Simulation summary

crystal & case & theory & remark & result \\
\hline
an O vacancy in a stack of orthorhombic Hf0.5Zr0.5O2 between TiN(111) electrodes & 6.8 Å from the electrode's outer plane at interface 1, in the orthorhombic Hf0.5Zr0.5O2, at a site bonded to 1 Hf + 2 Zr, 6.3×10¹³ per cm² & r2SCAN & one site in one model; far spins add noise; not checked against measurements & formation energy at the electrode's Fermi level (against O2 molecules) 6.59 eV; scavenging energy to move this site's O into the electrode (negative if favourable) (between the electrode's inner atoms) 7.74 eV; scavenging energy to move this site's O into the electrode (negative if favourable) (in a vacancy of N that the electrode already has) 1.72 eV; energy to move this site's O to the nearer interface (negative if favourable) 0.74 eV \\
an O vacancy in a stack of amorphous Al2O3 between W(110) electrodes with 6.2 more O per nm² & 7.9 Å from the electrode's outer plane at interface 2, in the amorphous Al2O3, at a site bonded to 3 Al, 8.8×10¹³ per cm² & HSE06 & one site in one model; includes a wider rearrangement of the stack; a lone defect's would differ; not checked against measurements & formation energy at the electrode's Fermi level (against O2 molecules) 5.57 eV; scavenging energy to move this site's O into the electrode (negative if favourable) (between the electrode's inner atoms) 6.33 eV; energy to move this site's O to the nearer interface (negative if favourable) 1.68 eV \\
oxygen vacancy in a TaC(001)/m-HfO$_2$(001)/TaC(001) electrode stack & interface 1, 2.1 Å from the electrode's outermost plane, site bonded to 2 Hf and 1 Ta, 7.5×10¹³ /cm² & PBEsol & one site in one model; includes another atom's leaving its site; not checked against measurements & formation energy at the electrode's Fermi level (against O2 molecules) 4.77 eV; scavenging energy to move this site's O into the electrode (negative if favourable) (between the electrode's inner atoms) 5.84 eV; scavenging energy to move this site's O into the electrode (negative if favourable) (in a vacancy of C that the electrode already has) 2.14 eV; energy to move this site's O to the nearer interface (negative if favourable) 1.12 eV \\
O vacancy in a stack of orthorhombic Hf0.5Zr0.5O2 between W(001) electrodes with 6.0 more O per nm² & in o-Hf$_{0.5}$Zr$_{0.5}$O$_2$, 4.6 Å from the electrode surface plane at interface 1, 2 Hf + 1 Zr site coordination, areal density 7.5×10¹³ cm⁻² & LAK & one site in one model; not checked against measurements & formation energy at the electrode's Fermi level (against O2 molecules) 5.85 eV; scavenging energy to move this site's O into the electrode (negative if favourable) (between the electrode's inner atoms) 6.15 eV; energy to move this site's O to the nearer interface (negative if favourable) 1.70 eV \\